Q: What does ωB97X-D3(BJ) give for gaseous OMCTS (name: octamethylcyclotetrasiloxane)?
A: The length of the C–H bond is 1.101 Å, the length of the Si–C bond is 1.858 Å and the length of the Si–O bond is 1.645 Å.

Task: estimate the harmonic transition-state theory on r²SCAN+rVV10//rev-vdW-DF2 result for the Si3H8* → SiH3SiH2SiH2* + H* step on ruthenium/silicon-terminated CsCl-type RuSi(110) (remark: the same calculation in rev-vdW-DF2 missed its lab check on barriers; the surface itself rearranges; it probably has a faster way to split).
Answer: log10 of the reactive sticking probability at 300 °C 0.0

Task: estimate the r²SCAN+rVV10 result for a surface Si atom (bonded to 3 O, and to S of the adsorbate; 1.8 Å below the adsorbate-free surface's top heavy atom) beside the adsorbed product of the step OH* + EtSH → SEt* + H2O on (101)-oriented α-cristobalite SiO2 with a single-silanol surface concentration of 4.9 × 10¹⁴ cm⁻² (adsorbed at a surface density of 0.61 × 10¹⁴ per cm²) (remark: the product may have lower forms).
Answer: smallest bonded Si–O distance 1.61 Å, Si-O bond length (max) 1.62 Å and bond length between surface Si and adsorbate S 2.12 Å

Q: What does r²SCAN+rVV10 give for F_Se defect in a free-standing 1T-SnSe2 monolayer?
A: The preferred charge state when the Fermi level lies at the middle of the band gap is 1 e.

Q: What does DFT (r2SCAN) give for a pair of substitutional Ru and P atoms on the Cu sublattice of Cu (Fm-3m, no. 225) (108-site cell, d_pair = 4.43 Å, site-to-site distance 4.37 Å, 2 host neighbors in common)?
A: The relaxation volume difference ΔΩ_rel (pair minus sum of isolated defects) is -0.1 Å3, the largest displacement among the host lattice atoms is 0.04 Å, the q_Bader(Ru) is -0.25 e, the shortest Ru-Cu interatomic distance is 2.55 Å, the distance of the ruthenium atom from its nominal lattice position is 0.02 Å and the q_Bader(P) is -0.56 e.

Task: estimate the DFT-PBEsol result for perovskite BaTiO3 with 2 Sn for Ti in 8 formula units (one quasi-random cell, stress-free, space group Cm, pseudocubic axes a ≤ b ≤ c) (remark: not checked against measurements).
Answer: lattice constant a 4.008 Å, cell parameter along the b axis 4.008 Å, lattice constant c 4.067 Å, V/Z 65.35 Å3, mean bridging-anion bond angle between neighbouring octahedra 173.7 deg and greatest deviation of any interaxial angle from 90° 0.1 deg

Task: estimate the r²SCAN on r²SCAN+rVV10 geometries result for an N atom (in C4H12HfN2; bonded to 2 C and Hf, and to Zn of the surface; one of 2 alike) of the adsorbed product of the step Hf(NMe2)3* → Hf(NMe2)2* + NMe2* (earlier: Hf(NMe2)4 dissociates at its bond to NMe2) on bare wurtzite ZnO(10-10) (coverage 0.75 per nm²) (remark: the product may have lower forms).
Answer: ground-state QTAIM charge of N -1.27 e, Bader charge of N with the core hole (hole charge included) -1.20 e, ΔN_Bader of the adsorbate (core-hole state minus ground state, overestimates charge transfer) 0.33 and peak-to-peak variation of the initial-state nitrogen 1s shift among like atoms 0.21 eV

Q: What does HSE06 + transition-state theory with a kT/h prefactor give for near-interfacial V_O in an amorphous HfO2/In2O3 bilayer, both layers amorphous (0.5 Å into the amorphous In2O3 from interface 2, total charge +1, reaction: H in the O vacancy → the vacancy + H on a nearby anion) (remark: one path at one site in one model; an end point may not be fully relaxed; may include a change elsewhere in the stack; the products have a lower arrangement; not checked against measurements)?
A: The log10(k_rev/s⁻¹) with zero-point energy correction at 125 °C is 6.0 and the log10(k_rev/s⁻¹) with zero-point energy correction at 400 °C is 9.0.

Q: What does CCSD(T)//ωB97X-D3(BJ) give for the gas-phase ligand exchange MoOF4 + AlI3 → MoOF3I + AlFI2 (remark: not checked against measurements)?
A: The ΔH of reaction at 298 K is -17.8 kJ/mol.

Task: estimate the transition-state theory on RPBE//r²SCAN+rVV10 result for the reaction Ge2H6(g) → GeH3* + GeH3* (dissociative adsorption; the two halves go to facing atoms of two dimer rows) at whichever two nearby dimer atoms give the lowest path (bare Ge and bare Ge) on clean Si(001)-2x1 surface whose first and second atomic layers are Ge (2.36 nm² slab cell) (remark: r2SCAN+rVV10 missed its lab check on barriers).
Answer: log₁₀ of the rate of crossing the barrier from the gas, per free site, in s⁻¹, at p = 1 Torr and T = 400 °C -7.1, log₁₀ of the rate of crossing the barrier from the gas, per free site, in s⁻¹, at p = 1 Torr and T = 600 °C -5.1, log₁₀ of the rate of crossing the barrier from the gas, per free site, in s⁻¹, at p = 1 Torr and T = 800 °C -3.8 and log₁₀ of the rate of crossing the barrier from the gas, per free site, in s⁻¹, at p = 1 Torr and T = 1000 °C -2.9

Task: estimate the hybrid DFT (HSE06) result for Ga_As in zinc-blende GaAs (F-43m, no. 216) (charge +1, spin 3/2, about Td symmetry, nucleus: As with 4 Ga at 2.44 to 2.47 Å, 4.03 Å from the atom with the most spin, mean of 12 alike) (remark: the ground state is unsure; the isotropic part lacks core polarization; in a test radical the isotropic part was over 25% off the all-electron value).
Answer: A_iso(⁷⁵As) 9.39 MHz and ⁷⁵As anisotropic hyperfine constant b (A∥ = a + 2b) 6.97 MHz

Task: estimate the hybrid DFT (HSE06) result for Sc-doped wurtzite GaN with Sc on 20.8% of cation sites (0 GPa, Ga38Sc10N48 quasirandom supercell, single configuration, one polar domain) (remark: the same calculation in r2SCAN+rVV10 missed its lab check).
Answer: piezoelectric strain constant d33 6.4 pm/V, piezoelectric strain constant d31 -2.7 pm/V, piezoelectric strain constant d15 -3.2 pm/V and d33,f (clamped film, along c) 4.30 pm/V

Task: estimate the DFT (LDA) result for the polar Pca2₁ phase of HfO2 with 3.12 cat.% Si (zero stress, one Hf31SiO64 SQS supercell, coherent switching path through the t-phase) (remark: the same calculation in r2SCAN+rVV10 missed its lab check; real films switch at far lower fields).
Answer: intrinsic coercive field from max. dE/dP along the path, forward switching 13.9 MV/cm and E_c (intrinsic, max. path slope, backward) 13.8 MV/cm

Q: What does transition-state theory on optB88-vdW//r²SCAN+rVV10 give for the reaction [O]* + MoCl5 → Cl* + [O]MoCl4 at a full inhibitor layer of CF3COOH (bound by CF3COOH → C2OF3* + O* + ½ H2; 3.9 per nm²) on bare Mo(110) (1.54 nm² cell, gas at 10 Pa) (remark: not checked against measurements; with estimated vibrations)?
A: The log10 of net reaction events per site per second at 250 °C, disregarding competing reactions is -0.3, the log10 of net reaction events per site per second at 400 °C, disregarding competing reactions is -0.4 and the log10 of net reaction events per site per second at 550 °C, disregarding competing reactions is -0.5.

Task: estimate the PBEsol on r²SCAN+rVV10 geometries result for RP Sr3Zr2O7 ((001) film at 0% biaxial strain, space group Cmc21, the ideal Ruddlesden-Popper cell's axes a ≤ b) (remark: not checked against measurements).
Answer: mean Z*_aa(Sr) 2.41 e, average Sr Born charge Z* parallel to b 2.41 e, ⟨Z*_cc⟩ of Sr 2.61 e, mean Z*_aa(Zr) 5.85 e, average Zr Born charge Z* parallel to b 5.85 e and ⟨Z*_cc⟩ of Zr 5.34 e

Q: What does optB88-vdW//r²SCAN+rVV10 give for the reaction [C4H12NSi]* + MoCl5 → Cl* + [C4H12NSi]MoCl4* at a full inhibitor layer of (dimethylamino)trimethylsilane (bound by SiMe3(NMe2) → SiC4H12N* + CH3*; 0.9 per nm²) on bare a-Al2O3 (lateral cell area: 1.11 nm²) (remark: not checked against measurements; in the adsorbed product the ligand only bridges to the surface; one patch of a glass that a learned potential made)?
A: The ΔE_rxn (separated reactants → adsorbed products) is -0.40 eV.

Q: What does HSE06-D3(BJ)//r²SCAN+rVV10 give for the etch step *In + *OH + HCl(g) → *In-Cl + H2O(g) (HCl turning OH into H2O, with its Cl going to In; once the site has reacted with 1 HCl) on clean amorphous InGaZnO4 surface (lateral cell area of 1.16 nm²) (remark: not checked against measurements; one patch of a glass that a learned potential made; the reference surface relaxed to a lower form)?
A: The energy barrier from the adsorbed state is 0.42 eV and the relative energy of the transition state, with the separated reactants as zero is -0.21 eV.

Task: estimate the r²SCAN ΔSCF result for an In atom (neighbours O at 2.12, 2.16, 2.21, 2.41, 2.50 and 2.55 Å; H at 1.92 Å; nearest metal Ga at 2.97 Å; 1.92 Å from the defect) at interstitial H (charge -1; as H on metal; nearest metals In at 1.9 Å, In at 2.0 Å, Ga at 2.8 Å, Ga at 3.0 Å and In at 3.3 Å) in amorphous In-Ga-Zn oxide (In:Ga:Zn = 2:2:1) (remark: not checked against measurements; a learned potential made the glass; usually not the lowest form at this charge; without the cell's charged background, about 0.2 eV higher per unit of positive charge).
Answer: E_B(In 3d) − ⟨E_B(In 3d, defect-free film)⟩ -0.02 eV

Task: estimate the PBE0-D3(BJ) result for the gas-phase reaction HfEt → Hf + Et.
Answer: d_reactant(Hf-C), leaving ligand 2.129 Å, summed Wiberg-Mayer bond order to the departing ligand 1.00, relaxed force constant of the breaking bond 176 N/m, total Bader charge of the departing ligand in the reactant complex -0.52 e and electronic bond dissociation energy without fragment relaxation 292 kJ/mol

Task: estimate the ωB97M-V/SMD//B3LYP-D4 result for the aqueous cleavage of the Si-B bond of Si(OH)3-BH3⁻ (a cluster model of boron-doped silicon) by HF (3 further explicit waters, etchant at 1 mol/L, direct path with no adduct) (remark: this method missed its lab check).
Answer: free energy of the pre-reaction complex with respect to the isolated reactants at 25 °C 15.5 kJ/mol, free energy of activation for step 1 (hydrogen transfer) relative to the separate reactants at 25 °C 78.3 kJ/mol, ΔG(INT) vs. separated reactants (bond intact, 25 °C) 15.0 kJ/mol, Gibbs energy of the second transition state relative to the separated reactants (Si-F forms and Si-B breaks, 25 °C) 37.8 kJ/mol and ΔG of the product complex vs. separated reactants (25 °C) -106.9 kJ/mol

Q: What does ωB97M-V/C-PCM//B3LYP-D4 with no outer waters and a literature proton hydration energy give for the aqueous half-reaction [MoOF4(HF)] + e⁻ ⇌ [MoF5(OH)]⁻ (remark: the same calculation in ωB97M-V/SMD missed its lab check)?
A: The E° vs SHE is 1.16 V.

Q: What does r²SCAN+rVV10 give for the rutile phase of TiO2 ((100) film clamped to the lattice of IrO2, space group Pnn2, the ideal rutile cell's axes) (remark: not checked against measurements; the cell is polar, so this may be a frozen ferroelectric's response; undoped rutile TiO2 comes out much too soft)?
A: The ionic polarization calculated from formal charges is 42.4 μC/cm².

Q: What does PBEsol ΔSCF on r²SCAN+rVV10 geometries give for a C atom (in C4H10Al; bonded to 2 H, C and Al) of reacted AlEt3 (split into C4H10Al (on Ir and O) and C2H5 (on O)) on Ir(111), with a quarter layer of O in fcc hollows (2×2) (coverage 0.98 per nm²) (remark: not checked against measurements; other products may be lower)?
A: The core-level C 1s binding-energy shift (relative to C bonded to 2 H, C and Al in gaseous AlEt3, after adding the adsorbate-free surface's work function) is -0.53 eV.

Q: What does B2GP-PLYP-D3(BJ)//ωB97X-D3(BJ) give for the gas-phase ion-pair formation e⁻ + AlCl(OMe) → AlCl⁻ + OCH3⁺ (rearranged) + e⁻ (remark: not checked against measurements)?
A: The thermodynamic threshold energy at 0 K is 9.95 eV.